Calculations on a neutral silver-on-tungsten antisite (Ag_W) in W3Ag (Pm-3m) (32-site supercell, μ_W at the W-rich limit) with PET-MAD-S 1.6 (machine-learned potential) yield a defect formation energy of -1.6 eV.
With r2SCAN+D3(BJ)-ATM, we obtain for neutral oxygen in an interstitial position (O_i) in Ta3Pt (Pm-3n) (32-site supercell, μ_Ta at the Ta-rich limit) (remark: doubtful: it includes the strain energy of another functional's geometry) a defect formation energy of -2.6 eV.
With HSE06, we obtain for a neutral silver vacancy defect (Vac_Ag) (next to 2 Ag, 2 Au and 8 Pd) in Pd4Au2Ag (P1) (28-atom supercell, referenced to the pure elements) (remark: doubtful: it includes the strain energy of another functional's geometry) a defect formation energy of 1.6 eV.
With HSE06, we obtain for a neutral carbon vacancy defect (Vac_C) (site 2 of 2) in Nb2CN (P3m1) (32-atom supercell, referenced to the pure elements) (remark: doubtful: it includes the strain energy of another functional's geometry) a defect formation energy of 1.0 eV.
With PBEsol, we obtain for a neutral selenium vacancy defect (Vac_Se) (site 4 of 7) in ordered Cd0.75Zn0.25S0.125Se0.875 (P3m1) (48-atom supercell, referenced to the pure elements) a defect formation energy of 2.5 eV.
With r2SCAN, we obtain for a neutral tellurium vacancy defect (Vac_Te) in Y2Ni2Te (P-6m2) (35-atom supercell, referenced to the pure elements) a defect formation energy of 3.4 eV.
With HSE06, we obtain for a neutral silicon vacancy defect (Vac_Si) (next to 6 Hf and 3 Pd) in HfPdSi (P2_1/m) (36-atom supercell, referenced to the pure elements) (remark: doubtful: it includes the strain energy of another functional's geometry) a defect formation energy of 3.9 eV.
Calculations on a neutral Ag vacancy (site 3 of 3) in Ba2Ag4Bi3Sb (P-4m2) (30-atom cell, from the pure elements) with PBEsol yield a defect formation energy of 0.2 eV.